First-principles data

CrFeCoZn (F-43m), (110) surface, 6.1 Å film by MACE-MPA-0 (machine-learned potential) -> surface energy σ 1.5 J m⁻²
YB$_{2}$C$_{2}$ (P4/mbm), (101) slab, 5.8 Å thick by PBEsol -> surface energy σ 2.1 J m⁻²
Mg$_{3}$SSe$_{2}$ (I-4m2), (100) slab, 8.3 Å thick by SevenNet-l3i5+D3(BJ) (machine-learned potential) -> surface energy σ 0.7 J m⁻²
fcc palladium, (110) slab, 5.6 Å thick by LDA (remark: doubtful: it includes the strain energy of another functional's geometry) -> surface energy σ 2.3 J m⁻²; vs experiment: Pd (fcc, Fm-3m): mean surface energy = 2.1 J/m²